Q: What does r2SCAN on r2SCAN+rVV10 geometries give for a surface O atom (bonded to Si, and to In of the adsorbate; 0.3 Å below the adsorbate-free surface's top heavy atom) beside the adsorbed product of the step O-InMe2* → O-In(CH2)* + CH4 (earlier: InMe3 binds at O-H and loses Me as CH4) on α-cristobalite SiO2 (101) with silanol number α_OH = 4.9 nm⁻² (single silanols) (adsorbed at an areal density of 0.61/nm²) (remark: the product may have lower forms)?
A: The ground-state partial charge on O from Bader analysis is -1.46 e and the Q_Bader of O (final state, incl. core-hole charge) is -0.85 e.

Task: estimate the r2SCAN on r2SCAN+rVV10 geometries result for a surface O atom (bonded to 2 Hf, and to Si of the adsorbate; 0.1 Å above the adsorbate-free surface's top heavy atom) beside reacted SiBr4 (split into Br3Si (on Hf and O) and Br (on Hf)) on clean m-HfO2(-111) (adsorbed at an areal density of 0.76/nm²) (remark: other products may be lower).
Answer: ground-state partial charge on O from Bader analysis -1.51 e and Q_Bader of O (final state, incl. core-hole charge) -0.89 e

Q: What does r2SCAN on r2SCAN+rVV10 geometries give for a surface O atom (bonded to H and 2 La, and to Zr of the adsorbate; level with the adsorbate-free surface's top heavy atom) beside the adsorbed product of the step O-Zr(NMe2)3* + H2O → O-Zr(NMe2)2(OH)* + HNMe2 (earlier: Zr(NMe2)4 binds at O-H and loses NMe2 as HNMe2) on (0001) face of hexagonal-phase La2O3 after hydroxylation, with OH at an areal density of 10.0 nm⁻² (adsorbed at an areal density of 0.83/nm²) (remark: one of several forms of this termination; the surface is metastable, as it has a lower form; the product may have lower forms; a little less sure, as it converged slowly)?
A: The Q_Bader of O (final state, incl. core-hole charge) is -0.86 e.

Task: estimate the r2SCAN on r2SCAN+rVV10 geometries result for a surface O atom (bonded to Ga, and to Mo of the adsorbate; 1.1 Å above the adsorbate-free surface's top heavy atom) beside reacted MoO2Cl2 (split into ClMoO2 (on Ga and O) and Cl (on Ga)) on clean β-Ga2O3(010) surface (adsorbed at an areal density of 0.73/nm²) (remark: the surface is metastable, as it has a lower form; other products may be lower).
Answer: ground-state partial charge on O from Bader analysis -1.08 e and Q_Bader of O (final state, incl. core-hole charge) -0.69 e